Simulation summary

Task: estimate the DFT-r2SCAN result for Ti7Fe5Co [Cm, No. 8] (remark: doubtful).
Answer: energy of formation -0.16 eV/atom

Q: What does DFT-PBEsol give for Hf5W [Cmmm, No. 65]?
A: The energy of formation is 0.08 eV/atom.